DFT results

* PdCuSn4 (space group P4/mmm), +1.5% uniaxial strain along [001]: r2SCAN lattice constant a 4.552 Å, lattice constant c 6.509 Å, density 7.939 g/cm³, mean distance to the nearest neighbour 2.791 Å, shortest distance from Pd to its first shell of neighbours 2.808 Å, longest distance from Pd to its first shell of neighbours 2.808 Å
* tetragonal NaBiS2 (space group I41/amd, No. 141): PBEsol lattice constant a 5.624 Å, lattice constant c 11.62 Å, density 5.352 g/cm³, mean distance to the nearest neighbour 2.801 Å, shortest distance from S to its first shell of neighbours 2.797 Å, longest distance from S to its first shell of neighbours 3.012 Å
* orthorhombic Ca2BiPO6 (space group Cmc21, No. 36): HSE06 lattice constant a 8.798 Å, lattice constant b 11.93 Å, lattice constant c 5.454 Å, density 4.827 g/cm³, mean distance to the nearest neighbour 1.880 Å
* LaFeSnN (space group P4/nmm), spins alternating (001) planes: r2SCAN lattice constant a 3.867 Å, lattice constant c 9.948 Å, density 7.310 g/cm³, mean distance to the nearest neighbour 2.324 Å
* tetragonal Na2MnSnSe4 (space group I-4, No. 82): PBEsol lattice constant a 6.831 Å, lattice constant c 9.643 Å, density 3.952 g/cm³, mean distance to the nearest neighbour 2.589 Å, shortest distance from Se to its first shell of neighbours 2.465 Å, longest distance from Se to its first shell of neighbours 2.987 Å
* SrAuGe2 (space group Cmcm), -1% biaxial strain in the (001) plane: r2SCAN lattice constant a 4.542 Å, lattice constant b 18.32 Å, lattice constant c 4.394 Å, density 7.810 g/cm³, mean distance to the nearest neighbour 2.767 Å, shortest distance from Ge to its first shell of neighbours 2.527 Å
* Ag2Au6InSb (space group C2): PBEsol lattice constant a 5.029 Å, lattice constant b 14.87 Å, lattice constant c 5.016 Å, density 15.05 g/cm³, mean distance to the nearest neighbour 2.893 Å, β of the conventional cell 106.0 °
* monoclinic Ca2WSeO8 (space group P2/c, No. 13), +1.5% uniaxial deformation along [100]: HSE06 lattice constant a 5.244 Å, lattice constant b 11.49 Å, lattice constant c 5.167 Å, density 5.022 g/cm³, mean distance to the nearest neighbour 1.836 Å, shortest distance from O to its first shell of neighbours 1.647 Å